Simulation summary

## CdHg4Zn2Te7 (Imm2), Bi substituting for Te (site 3 of 7), 1 in 14
DFT-r2SCAN results
substitution energy: 1.55 eV

## Mo₃Se₆Te₂W (Cm, No. 8), Br-for-Se substitution (site 6 of 6), 1 in 12
r2SCAN+D3(BJ) results
substitution energy: 1.13 eV